Compound; Space group; Case; Functional; Mean atomic volume [Å³ per atom]
Sc2Ti2O7; C2/m; -0.75% uniaxial strain along [100]; rigid-ion Morse (force field); 13.2